DFT results

PdTe<sub>5</sub> (space group P2/m, #10) by r²SCAN => bulk modulus 34 GPa
Sr<sub>2</sub>ScF<sub>7</sub> (space group P2<sub>1</sub>/c, #14) by r²SCAN => bulk modulus 77 GPa
CaGa<sub>2</sub> (space group P6<sub>3</sub>/mmc, #194), without spin polarization by r²SCAN => bulk modulus 55 GPa
zinc-blende BePo (space group F-43m) by r2SCAN+rVV10 => bulk modulus 52 GPa
Co3Si (space group P63/mmc) by revTPSS => bulk modulus 285 GPa
ScTcGa (space group Imma, #74) by r²SCAN => bulk modulus 149 GPa
RbLi2Sb (space group Pmmn) by r2SCAN+rVV10 => bulk modulus 18 GPa
Ca2NiC2 (space group C2/c) by r²SCAN => bulk modulus 65 GPa
sulvanite Cu<sub>3</sub>VS<sub>4</sub> (space group P-43m, #215) by r²SCAN => bulk modulus 47 GPa
Cs<sub>2</sub>KSbF<sub>6</sub> (space group Fm-3m, #225) by r²SCAN => bulk modulus 34 GPa
CuGaSnSe4 (space group I-4) by r2SCAN+rVV10 => bulk modulus 43 GPa
Ti3GaC (space group Pm-3m) by r²SCAN => bulk modulus 164 GPa